Computed values

- ordered W0.75Mo0.25Se0.5Te1.5 (space group P-6m2, #187), neutral vacancy on the tellurium sublattice (site 1 of 3), 36-atom cell, chemical potentials of the pure elements: rVV10 formation energy E_f 2.27 eV
- GaAl4B3N8 (space group Cm, #8), neutral vacancy on the nitrogen sublattice (site 3 of 8), 32-atom cell, chemical potentials of the pure elements: SOGGA11 (remark: doubtful: it includes the strain energy of another functional's geometry) formation energy E_f 4.29 eV
- SnZnSe2 (tin zinc selenide) (space group Pmmn, #59), neutral oxygen at an interstitial site, 32-atom cell, chemical potentials of the pure elements: DFT (r2SCAN) formation energy E_f -0.82 eV
- Ti2NbIn (space group P4/mmm), neutral In-on-Nb antisite, 32-atom cell, from the pure elements: rev-vdW-DF2 (remark: doubtful: it includes the strain energy of another functional's geometry) formation energy E_f -0.04 eV
- Y-Sc-Cu compound YScCu (space group P31m, #157), neutral vacancy on the copper sublattice (3-fold site), 27-atom cell, chemical potentials of the pure elements: BEEF-vdW (remark: doubtful: it includes the strain energy of another functional's geometry) formation energy E_f 1.01 eV
- Mg2Zn2Se3Te (space group Cm), neutral Zn vacancy (next to 4 Se), 32-atom cell, from the pure elements: hybrid DFT (HSE06) (remark: doubtful: it includes the strain energy of another functional's geometry) formation energy E_f 4.49 eV
- ordered Hf0.25Ti0.75O2 (space group Immm, #71), neutral vacancy on the oxygen sublattice (site 2 of 3), 36-atom cell, chemical potentials of the pure elements: DFT (PBEsol) (remark: doubtful) formation energy E_f 4.85 eV
- ditungsten trinitride (W2N3) (space group Cm, #8), neutral tungsten interstitial, in the tungsten-rich limit, using a cell of 30 atoms: vdW-DF2 (remark: doubtful: it includes the strain energy of another functional's geometry) formation energy E_f 3.55 eV
- Co3Pd (space group P4/mmm), neutral Co-on-Pd antisite, 32-atom cell, Pd-rich: DFT (r2SCAN) formation energy E_f 0.02 eV
- ordered ReSe0.5Te1.5 (space group P-1, #2), neutral rhenium interstitial, 36-atom cell, chemical potentials of the pure elements: rVV10 formation energy E_f 4.06 eV
- Al7P2As5 (space group Imm2), neutral As vacancy (site 3 of 3), 28-atom cell, from the pure elements: optB88-vdW (remark: doubtful: it includes the strain energy of another functional's geometry) formation energy E_f 3.82 eV
- BaAg6P2 (barium silver phosphide) (space group P4/mmm, #123), neutral vacancy on the phosphorus sublattice, 36-atom cell, chemical potentials of the pure elements: r²SCAN+SOC (remark: doubtful: it includes the strain energy of another functional's geometry) formation energy E_f 0.84 eV
- Hf2SnS4Se2 (space group Cm, #8), neutral selenium interstitial, 27-atom cell, chemical potentials of the pure elements: r²SCAN+D3(BJ) formation energy E_f 1.60 eV
- VNbW2O10 (vanadium niobium tungsten oxide) (space group P4mm, #99), neutral vanadium antisite on the tungsten site, 28-atom cell, chemical potentials of the pure elements: DFT (PBEsol) formation energy E_f -1.54 eV
- IrNi3Si4 (space group R3), neutral Ir vacancy, 32-atom cell, from the pure elements: DFT (r2SCAN) formation energy E_f 2.04 eV
- ordered SrTa0.5Nb0.5O3 (space group P4/mmm, #123), neutral vacancy on the oxygen sublattice (next to 1 Nb and 1 Ta), 30-atom cell, chemical potentials of the pure elements: MACE-MPA-0 (machine-learned potential) formation energy E_f 5.43 eV
- Ba-Au-Al compound Ba6Au2Al (space group Fmmm, #69), neutral gold interstitial, 27-atom cell, chemical potentials of the pure elements: WC (remark: doubtful: it includes the strain energy of another functional's geometry) formation energy E_f -0.95 eV
- La-Co-In compound La3Co2In4 (space group P3, #143), neutral indium antisite on the cobalt site (9-fold site), 27-atom cell, chemical potentials of the pure elements: DFT (PBEsol) formation energy E_f 0.25 eV
- HfNiAuAl (space group P-3m1), neutral Al vacancy (next to 6 Ni), 32-atom cell, from the pure elements: DFT (PBEsol) formation energy E_f 3.61 eV
- Zn2GeSi2O8 (space group P-1), neutral Si vacancy, 26-atom cell, from the pure elements: DFT (r2SCAN) formation energy E_f 12.72 eV
- ordered In0.875Al0.125Sb (space group P1, #1), neutral vacancy on the antimony sublattice (site 3 of 8), 32-atom cell, chemical potentials of the pure elements: DFT (r2SCAN) (remark: doubtful) formation energy E_f 2.34 eV
- Ca2Ag4Al5 (space group Fmmm), neutral Ca interstitial, 33-atom cell, from the pure elements: DFT (PBEsol) formation energy E_f 0.48 eV
- WTiO4 (tungsten titanium oxide) (space group P21, #4), neutral vacancy on the titanium sublattice, 24-atom cell, chemical potentials of the pure elements: r²SCAN+rVV10 formation energy E_f 4.63 eV
- ordered AuBr0.5I0.5 (space group Cmme, #67), neutral iodine antisite on the bromine site, 32-atom cell, chemical potentials of the pure elements: HSE06+D3(BJ) (remark: doubtful: it includes the strain energy of another functional's geometry) formation energy E_f -0.13 eV
- ScZn2 (space group P-62m), neutral Zn vacancy (next to 6 Sc and 3 Zn), 27-atom cell, Sc-rich: DFT (r2SCAN) formation energy E_f 0.91 eV
- ordered Hf0.5Zr0.5GeO4 (space group Pm, #6), neutral hydrogen at an interstitial site, 24-atom cell, chemical potentials of the pure elements: hybrid DFT (HSE06) (remark: doubtful: it includes the strain energy of another functional's geometry) formation energy E_f 1.58 eV
- CuGa4AlO8 (copper gallium aluminum oxide) (space group F-43m, #216), neutral aluminum antisite on the gallium site, 28-atom cell, chemical potentials of the pure elements: MS-B86bl (remark: doubtful: it includes the strain energy of another functional's geometry) formation energy E_f -3.08 eV
- Sr-Ag-Zn-Al compound Sr2Ag4ZnAl3 (space group P-4m2, #115), neutral vacancy on the strontium sublattice, 40-atom cell, chemical potentials of the pure elements: DFT (PBEsol) formation energy E_f 3.21 eV
- GaAl3P3As (space group Amm2), neutral P-on-Ga antisite, 32-atom cell, from the pure elements: DFT (PBEsol) formation energy E_f 2.37 eV
- Ba2ScTaO6 (barium scandium tantalum oxide) (space group P4/mmm, #123), neutral tantalum interstitial, 30-atom cell, chemical potentials of the pure elements: DFT (PBEsol) (remark: doubtful: two programs disagree under PBEsol) formation energy E_f 6.24 eV
- Pt-Ag-Zn compound Pt12AgZn3 (space group P4/mmm, #123), neutral vacancy on the platinum sublattice (site 3 of 5), 32-atom cell, chemical potentials of the pure elements: TM (remark: doubtful: it includes the strain energy of another functional's geometry) formation energy E_f 1.85 eV
- LaZnAl (space group C2/m), neutral C interstitial, 24-atom cell, from the pure elements: r²SCAN+SOC (remark: doubtful: it includes the strain energy of another functional's geometry) formation energy E_f 0.90 eV